At the r2SCAN with HSE06's shift level, amorphous Sn40In30Al15Mg15 oxide (remark: a learned potential made the glass) shows a n at 633 nm of 1.983.

According to r2SCAN, amorphous 88.7In2O3·11.3SiO2 (remark: a learned potential made the glass) has an ε(0) of 14.8.

At the r2SCAN+rVV10 level, amorphous In39Sn39Ga22 oxide (remark: a learned potential made the glass) shows a mass density (ρ) of 6.470 g/cm3, a modulus of elasticity of 114 GPa, an average cation coordination number of 5.51, an average bond length of 2.066 angstrom and an E_form of -1.82 eV per atom.

According to r2SCAN with HSE06's shift, a-As23Se77 (remark: a learned potential made the glass) has a n at 1550 nm of 2.703.

At the r2SCAN level, amorphous 53.8Al2O3-38.5MgO-7.7SiO2 (mol%) (remark: a learned potential made the glass) shows an ε(0) of 8.67.

According to r2SCAN+rVV10, amorphous 69.1HfO2-27.8SiO2-3.1Al2O3 (mol%) (remark: a learned potential made the glass) has a mass density (ρ) of 7.179 g/cm3, a modulus of elasticity of 124 GPa, an average cation coordination number of 5.61, an average bond length of 2.000 angstrom and an E_form of -3.46 eV per atom.

According to r2SCAN+rVV10, a-Hf0.62Sr0.38O1.158N0.308 (remark: a learned potential made the glass) has a mass density (ρ) of 7.453 g/cm3, a modulus of elasticity of 96.9 GPa, an average cation coordination number of 5.89, an average bond length of 2.295 angstrom and an E_form of -3.13 eV per atom.

According to r2SCAN+rVV10, amorphous Hf69La31 oxynitride with 33% N (remark: a learned potential made the glass) has a mass density (ρ) of 8.487 g/cm3, a modulus of elasticity of 112 GPa, an average cation coordination number of 6.00, an average bond length of 2.252 angstrom and an E_form of -3.03 eV per atom.

At the r2SCAN+rVV10 level, a-Si91O9 (mass density 2.453 g cm⁻³) (remark: a learned potential made the glass) shows a modulus of elasticity of 118 GPa, an average bond length of 2.278 angstrom, an E_form of -0.114 eV per atom and a pressure (p) of 2.7 GPa.

According to r2SCAN with HSE06's shift, amorphous Hf89Al11 oxynitride with 43% N (remark: a learned potential made the glass) has a theoretical Tauc-plot optical bandgap of 3.38 eV and a n at 633 nm of 2.380.

According to r2SCAN+rVV10, amorphous 58SnO2-34ZnO-8ZrO2 (mol%) (remark: a learned potential made the glass) has a mass density (ρ) of 6.268 g/cm3, a modulus of elasticity of 119 GPa, an average cation coordination number of 5.34, an average bond length of 2.047 angstrom and an E_form of -1.88 eV per atom.

According to HSE06, amorphous Si17Se83 (remark: a learned potential made the glass) has a theoretical electronic band gap ignoring tail states of 2.53 eV.

At the r2SCAN with HSE06's shift level, amorphous 60Al2O3-40BaO (mol%) (remark: a learned potential made the glass) shows a theoretical Tauc-plot optical bandgap of 5.54 eV and a n at 633 nm of 1.693.

At the r2SCAN with HSE06's shift level, a-Sb40Te24S36 (remark: a learned potential made the glass) shows a n at 1550 nm of 3.585.

At the r2SCAN level, a-Si49Se51 (remark: a learned potential made the glass) shows an ε(0) of 7.90.

At the r2SCAN+rVV10 level, a-Si32B10C58 (mass density 2.629 g cm⁻³) (remark: a learned potential made the glass) shows a modulus of elasticity of 264 GPa, an average bond length of 1.805 angstrom, an E_form of 0.360 eV per atom and a pressure (p) of -5.7 GPa.